DFT results

1. hexagonal lanthanum oxide, aluminum-germanium pair (Al(La)–Ge(La)), C1-symmetric defect at the 4-fold O site, q = -3: r²SCAN mean distance from Al to 4 O neighbours (for the defect's Al) 1.787 Å, net spin moment 0 μB